Calculated properties

formula  symmetry  system  method  remark  result
LiMg  #221  using the MgAu cell parameters  PBEsol  -  avg. NN distance r_NN 2.822 Å; Li-site bond length averaged over the 8 nearest neighbours 2.822 Å
NbZrTi2Si4  #6  -  PBE  -  Nb-site bond length averaged over the 7 nearest neighbours 2.714 Å
InScO3  #167  -  PBEsol  -  m_e* 0.34 m₀
TaNbO5  Pm  -  PBE  doubtful  m_e* 0.72 m₀
Fe4Li2OF8  #9  -  r2SCAN  -  largest local spin magnetic moment μ_spin 3.680 Bohr magnetons
ordered SiAs0.5P0.5  -  two-dimensional (2D) nanosheet, under an in-plane biaxial strain of +2%  PBE  -  avg. NN distance r_NN 2.331 Å; thickness between the outermost atoms 4.687 Å; smallest first-neighbour distance of phosphorus 2.285 Å; longest center-to-vertex distance in the P coordination polyhedron 2.332 Å
PbCdW6Se6  #174  -  LDA  doubtful: it includes the strain energy of another functional's geometry  heat of formation -0.1 eV/atom
AlGa2ScO6  #146  R3 ordering, 23% unlike pairs  revPBE  doubtful: it includes the strain energy of another functional's geometry  relative energy vs. the R3 ordering with 46% heteroatomic pairs -4.054 meV/atom
Hf2Ti3N5  C2/m  -  r2SCAN  -  smallest first-neighbour distance of hafnium 2.142 Å; longest center-to-vertex distance in the Hf coordination polyhedron 2.256 Å
GeSi2O6  #21  uniaxially strained by -1% along [001]  PBE  -  strain energy 0.376 meV/atom; uniaxial tensile stress (negative in compression) -0.780 GPa
Ge2ZrTiO8  Pmm2  -  MACE-MPA-0 (machine-learned potential)  doubtful: it relaxed to a cell whose proportions differ from the given one's by over 8%  cell volume per atom 12 Å3/atom
ordered Si0.5Sn0.5  #216  uniaxially strained by -1% along [111]  GW (G₀W₀@PBE)  -  computed minimum direct energy gap 0.924 eV